DFT results

calcium iridium palladium germanide (Ca2Ir3PdGe4) [P-4m2] by r2SCAN -> Ge 4p electron count per atom (filled states) 2.9, normalized first moment of the occupied Ge 4p projected density of states about EF -3.99 eV